We ran PET-OMAD-S (machine-learned potential) on a neutral P-on-Ga antisite (site 1 of 4) in Ga8NP7 (R3) (32-atom cell, from the pure elements) and found that its defect formation enthalpy ΔHf is 1.19 eV.

We ran DFT (LDA) on a neutral Sc vacancy (5-fold site) in Sc10As3Se3 (P31m) (48-atom cell, from the pure elements) (remark: doubtful: it includes the strain energy of another functional's geometry) and found that its defect formation enthalpy ΔHf is 1.89 eV.

We ran MS1 on a neutral P self-interstitial in Ga6NP3As2 (#6) (24 atoms per supercell, pure elements as reference) (remark: doubtful: it includes the strain energy of another functional's geometry) and found that its defect formation enthalpy ΔHf is 1.46 eV.

When a neutral Ta monovacancy (site 2 of 3) in Ta3Mo (#139) (32-atom supercell, Mo-rich conditions) is calculated with DFT-PBEsol, the defect formation enthalpy ΔHf is 3.72 eV.

We ran SOGGA11 on a neutral In self-interstitial in In5NP2As2 (#8) (30 atoms per supercell, pure elements as reference) (remark: doubtful: it includes the strain energy of another functional's geometry) and found that its defect formation enthalpy ΔHf is 1.91 eV.

We ran r2SCAN+SOC on a neutral Pt vacancy in WPt12 (Im-3) (26-atom cell, W-rich) (remark: doubtful: it includes the strain energy of another functional's geometry) and found that its defect formation enthalpy ΔHf is 1.11 eV.

We ran DFT-r2SCAN on a neutral interstitial Cu atom in MgSnO2 (#39) (32 atoms per supercell, pure elements as reference) (remark: doubtful: it includes the strain energy of another functional's geometry) and found that its defect formation enthalpy ΔHf is 1.97 eV.

When a neutral Ta-on-Ni antisite defect (12-fold site) in TaNi7As2 (#139) (50 atoms per supercell, pure elements as reference) is calculated with MACE-MPA-0 (machine-learned potential), the defect formation enthalpy ΔHf is 1.38 eV.

When a neutral Ga vacancy in GaAl2As3 (Cmc21) (72-atom cell, from the pure elements) is calculated with DFT (LDA) (remark: doubtful: it includes the strain energy of another functional's geometry), the defect formation enthalpy ΔHf is 3.94 eV.

When a neutral Ba vacancy in BaCa2LaNi (P4/mmm) (30-atom cell, from the pure elements) is calculated with DFT-HSE06 (remark: doubtful: it includes the strain energy of another functional's geometry), the defect formation enthalpy ΔHf is 0.96 eV.

When a neutral Zn-on-Ca antisite in Ca2Cu4ZnGe3 (P-4m2) (30-atom cell, from the pure elements) is calculated with DFT-PBEsol, the defect formation enthalpy ΔHf is 3.07 eV.

When a neutral Ga-on-P antisite (site 2 of 2) in InGa5P2As4 (Pmm2) (24-atom cell, from the pure elements) is calculated with r2SCAN+D3(BJ) (remark: doubtful: it includes the strain energy of another functional's geometry), the defect formation enthalpy ΔHf is 2.48 eV.